Simulation summary

Ta3W2Mo3P8 (space group Pm), neutral W-on-Ta antisite (site 2 of 3), 32-atom cell by DFT-r2SCAN => density of states N(E) averaged over approximately EF ± 0.4 eV 0.395 states/eV per atom
NiSi (space group Pmmn), Zn substituting for Si, 1 in 16 by r2SCAN+SOC (remark: doubtful: it includes the strain energy of another functional's geometry) => substitution energy E_sub 0.19 eV